| Compound | Symmetry | Theory | Remark | Electronic part of the thermal conductivity at room temperature derived from the electrical resistivity via the W–F law [W m-1 K-1] | Pugh's ductility index (B/G) | Longitudinal acoustic velocity [km/s] | Transverse elastic wave velocity v_t [km/s] | Average elastic wave velocity v_m [km/s] | Debye temperature θ_D [K] | Glass limit of κ_lat [W m-1 K-1] |
|---|---|---|---|---|---|---|---|---|---|---|
| Pd3AuZn4 | #123 | r2SCAN meta-GGA | metallic, and in good metals electrons carry most of the heat | 88 | 3.76 | 4.29 | 1.90 | 2.15 | 263 | 0.76 |
| ScZrRh2 | P4/mmm | r2SCAN meta-GGA | metallic, and in good metals electrons carry most of the heat | 35 | 6.88 | 4.84 | 1.69 | 1.92 | 221 | 0.69 |
| Ti5CN4 | R-3m | r2SCAN meta-GGA | metallic, and in good metals electrons carry most of the heat | 38 | 1.41 | 10.3 | 6.21 | 6.87 | 962 | 2.8 |
| HfRhIrZn | #216 | r2SCAN meta-GGA | metallic, and in good metals electrons carry most of the heat | 71 | 2.40 | 4.78 | 2.47 | 2.77 | 332 | 0.88 |
| ScZr2PdCu2Al3 | #38 | r2SCAN meta-GGA | metallic, and in good metals electrons carry most of the heat | 16 | 2.00 | 5.98 | 3.28 | 3.65 | 424 | 1.1 |
| Mo2Rh | I4/mmm | r2SCAN meta-GGA | metallic, and in good metals electrons carry most of the heat | 78 | 3.79 | 5.89 | 2.60 | 2.94 | 355 | 1.0 |
| HfGe | #63 | r2SCAN meta-GGA | metallic, and in good metals electrons carry most of the heat | 27 | 2.03 | 4.42 | 2.41 | 2.69 | 305 | 0.75 |
| La2IrPd | #38 | r2SCAN meta-GGA | metallic, and in good metals electrons carry most of the heat | 31 | 3.91 | 3.40 | 1.49 | 1.68 | 172 | 0.42 |